Simulation summary

Formula & Symmetry & Case & Theory & Remark & Result \\
\hline
w-Al$_{0.75}$Sc$_{0.25}$N with 6.25% O on the anion sublattice and 2.08% compensating vacancies on the cation sublattice & - & 0 GPa, Al$_{35}$Sc$_{12}$N$_{45}$O$_3$ quasirandom supercell, single configuration & r²SCAN & the same calculation in r2SCAN+rVV10 missed its lab check & thickness coupling coefficient kt² 13.1 % \\
isolated neutral K–Hf atom pair & - & collision treated classically, repulsive wall only, lowest state found, as a function of relative translational energy & scalar-relativistic r2SCAN & not checked against measurements & transport cross-section σ$_{tr}$ at E = 100 eV 4.34 Å²; transport cross-section σ$_{tr}$ at E = 300 eV 2.62 Å²; transport cross-section σ$_{tr}$ at E = 1000 eV 1.40 Å²; transport cross-section σ$_{tr}$ at E = 3000 eV 0.729 Å² \\
Au$_3$In & Pmmn & cell chosen so that a < b & LAK & not checked against measurements & total Fermi surface area, summed over both spins 32.8 Å⁻²; mean Fermi velocity v$_F$ 13.8 ×10⁵ m/s; N(E$_F$) 0.280 states/(eV atom) \\
Si(111):H with a single H on every topmost Si atom & - & Hf atom (in C9H24HfN3; bonded to 3 N, and to Si of the surface) of the adsorbed product of the step Si-H* + Hf(NEtMe)4 → Si-Hf(NEtMe)3* + HNEtMe, surface coverage 0.87 nm⁻² & r2SCAN ΔSCF on r2SCAN+rVV10 geometries & not checked against measurements; the product may have lower forms; less sure for a transition metal in a compound & ΔE$_B$(Hf 4f7/2) relative to Hf with 4 N nearest neighbors in gas-phase Hf(NEtMe)4 0.16 eV; initial-state part of the Hf 4f7/2 shift (relative to Hf bonded to 4 N in gaseous Hf(NEtMe)4) 1.46 eV; final-state (screening) part of the Hf 4f7/2 shift (relative to Hf bonded to 4 N in gaseous Hf(NEtMe)4) -1.30 eV \\
molybdenum (Mo) & Im$\bar{3}$m & carbon interstitial at a coherent twin boundary (CTB) lying on (112) & RPBE on r2SCAN geometries & not checked against measurements; may not be converged with the cell's size & minimum segregation energy over the fault sites (E$_{seg}$ < 0 when bound) -1.201 eV \\
unsupported single-layer h-BN containing one B monovacancy (V_B) with a single He atom on it & - & at the transition state for permeation & rev-vdW-DF2 on r2SCAN+rVV10 geometries & - & net magnetic moment 1 μ_B; size of the largest atomic moment that opposes the main one (in its PAW sphere) 0.60 μB; size of the largest atomic moment (in its PAW sphere) 0.62 μB \\
Re(0001) bearing 3.8 terrace F per nm² & - & etch step *ReF2 + *F → ReF3(g) (the Re is an adatom, and takes F from the terrace), in-plane supercell area: 1.05 nm2 & rev-vdW-DF2//r2SCAN+rVV10 & not checked against measurements; a structure isn't fully relaxed & reaction energy to the adsorbed products, before desorption 0.05 eV \\
gaseous AuI2⁺ & - & triplet, cation of: gold diiodide & ωB97X-D3(BJ) & a ground state's spin is unsure & Hirshfeld charge on Au 0.26 e; Hirshfeld atomic charge of each I 0.37 e; integrated spin density on the Au atom (Hirshfeld partitioning) 0.18; Hirshfeld ρ$_s$ per I atom 0.91 \\
a-InGaZnO$_4$ (low density, 5.24 g/cc) & - & In atom (neighbours O at 1.98, 2.05, 2.11 and 2.20 Å; nearest metal Zn at 3.26 Å; 2.74 Å from the defect) at interstitial H (charge 0; as H on metal; nearest metals Zn at 1.8 Å, In at 2.7 Å, In at 3.0 Å, Zn at 3.4 Å and Zn at 3.5 Å) & HSE06 on r2SCAN geometries & a learned potential made the glass; this method's Ga and In couplings were 30 to 70% too small in two measured radicals; the isotropic part lacks core polarization; this form is never the stable one in HSE06 & Fermi contact term for ¹¹⁵In -65.1 MHz; A$_{min}$(¹¹⁵In) (hyperfine principal value of smallest magnitude) -63.8 MHz; ¹¹⁵In HFCC (intermediate-magnitude principal component) -64.5 MHz; principal ¹¹⁵In hyperfine coupling constant of greatest magnitude -66.9 MHz \\
(0001)-oriented 4H-SiC whose topmost Si atoms each carry one chemisorbed H & - & MoO2Cl2 adsorbed, 0.98 nm² periodic slab model & rev-vdW-DF2//r2SCAN+rVV10 & not checked against measurements; on the hexagonally stacked one of this polytype's two terraces & molecular E$_{ads}$, negative for exothermic adsorption -0.28 eV \\
BiI3-type vanadium(III) iodide & - & - & r2SCAN+rVV10//rev-vdW-DF2 & not checked against measurements; open d shells are described poorly without a U & Δ$_f$H at T = 298 K, harmonic, referenced to V(s) + I2(g) at p(I2) = 1 bar -0.995 eV/atom \\
amorphous Si3N4 with 4.3 NH2 and 4.3 NH per nm² & - & reaction RuO4 → RuO4* (in which the surface's Si-N bond parts) at a full inhibitor layer of HCOOH (bound by HCOOH + NH2* → CHO2* + NH3; 4.3 per nm²), less one molecule per cell,, 1.16 nm² cell & HSE06-D3(BJ)//r2SCAN+rVV10 & not checked against measurements; its edge-sharing tetrahedra may be unusually reactive; one patch of a glass that a learned potential made; other bonds change too; the slab has a lower form & E(adsorbed products) − E(separated reactants) -0.43 eV \\
germanium (Ge) & Fd$\bar{3}$m & substitutional Ga on the Ge site at the Lomer dislocation core, Burgers vector 1/2⟨110⟩, line along ⟨110⟩, glide plane (001), core structure: 5/7 ring, one defect per 16.1 Å of line & r²SCAN & this method missed its lab check in Si; the clean dislocation would itself be charged; the crystal between the cell's cores is strongly sheared & dislocation binding energy of the defect with charge -1, positive if attractive 0.46 eV \\
supported Pt_6 cluster on bare MgO(100) & - & most stable configuration found, no reaction with the surface & r2SCAN+rVV10 & this method missed its lab check & binding energy per atom relative to isolated adatoms (positive = bound) 1.48 eV; energy per atom relative to the bulk metal 1.92 eV; cluster binding energy per atom with respect to atoms in vacuum (> 0 if bound) 4.19 eV; binding energy relative to separate adsorbed clusters of 4 and 2 atoms (positive if bound) 3.09 eV; binding energy relative to separate adsorbed clusters of 3 and 3 atoms (positive if bound) 2.87 eV \\
gas-phase reaction BiH2(iPr) → BiH3 + propene & - & - & CCSD(T)//ωB97M-V & not checked against measurements & ΔH^‡(298 K), single step 208.9 kJ mol⁻¹ \\
gas-phase protolysis ScCp3 + HI → ScCp2I + CpH & - & - & ωB97M-V//ωB97X-D3(BJ) & this method missed its lab check on transition metals' reaction enthalpies & molar reaction enthalpy Δ$_r$H at T = 298 K -93.5 kJ mol⁻¹; Gibbs free energy change for the reaction at 100 °C and 1 bar -113.4 kJ mol⁻¹; Gibbs free energy change for the reaction at 200 °C and 1 bar -118.1 kJ mol⁻¹; Gibbs free energy change for the reaction at 300 °C and 1 bar -122.5 kJ mol⁻¹; Gibbs free energy change for the reaction at 400 °C and 1 bar -126.6 kJ mol⁻¹ \\
polar Pca2₁ HfO$_2$ containing In on 12.5% of cation sites together with compensating O-site vacancies on 3.12% of O sites & - & σ = 0, one Hf$_{28}$In$_4$O$_{62}$ SQS supercell, coherent polarization reversal with polar/spacer layer exchange & GGA-PBEsol & not checked against measurements & ferroelectric switching barrier 64.9 meV per formula unit; energy difference between the reversed and initial states at fixed dopant positions 24.7 meV per formula unit; half the switched polarization along c 45.1 μC cm⁻² \\
gas-phase dissociative ionization e⁻ + AlMe(O2CH) → AlMe + O2CH⁺ (rearranged) + 2 e⁻ & - & - & PBE0-D3(BJ)//ωB97X-D3(BJ) & not checked against measurements & reaction threshold energy from thermochemistry at 0 K 11.82 eV \\
gas-phase dissociative electron attachment e⁻ + GeMe3(dmae) → GeMe3⁻ + dmae & - & dmae: 2-dimethylaminoethoxo & PBE0-D3(BJ)//ωB97X-D3(BJ) & not checked against measurements & reaction threshold energy from thermochemistry at 0 K 2.63 eV \\
wurtzite GaN with Zn on 16.7% of the cation sites and Ti on 16.7% of the cation sites & - & (0001) film at +2% biaxial strain, one quasi-random Ga32Zn8Ti8N48 cell & r2SCAN+rVV10 & - & mean Born effective charge of nitrogen at right angles to the c axis -2.77 e; average Born effective charge of N along the c axis -2.95 e \\
gaseous FeI(CO)4⁺ & - & singlet, cation of: tetracarbonyliodoiron & ωB97X-D3(BJ) & - & Hirshfeld charge on Fe 0.11 e; Hirshfeld charge on I 0.10 e; lowest carbonyl ligand Hirshfeld charge q(CO) 0.19 e; maximum Hirshfeld ligand charge q$_{max}$(CO) 0.21 e \\
cobalt monoaluminide (CoAl) & Pm$\bar{3}$m & unsupported (110) film with a thickness of 0.8 nm, made, 4 layers of atoms, upper face decorated with ordered nitrogen adatoms (8.9 nm⁻²), J ∥ [1$\bar{1}$0], T = 300 K & r2SCAN on rescaled PBEsol geometries & not checked against measurements & ballistic conductance per unit width 4.41 G₀/nm; Sharvin conductance per unit area 0.428 ×10¹⁵ S/m²; area-normalized ballistic conductance relative to bulk 1.13; conductivity relative to bulk at the same constant relaxation time 0.690; G$_{bal}$/G$_{bal}$,clean along the same crystal direction 0.722 \\
H⁺ release from aqueous [VO$_2$(H$_2$O)$_4$]⁺ yielding dissolved [VO(OH)$_3$] plus 2 H$_2$O & - & - & PBE0-D3(BJ)/SMD//B3LYP-D4 with no outer waters and a literature proton hydration energy & the same calculation in ωB97M-V/SMD missed its lab check; the method's mean absolute error on like measurements is 4.1 log units & acidity constant pK_a at 25 °C -10.5 \\
an isolated pair of neutral Ga and Ag atoms & - & lowest electronic state found, relative to the separate atoms & scalar-relativistic LDA & not checked against measurements & E$_{int}$ at R = 2.2 Å -2.488 eV \\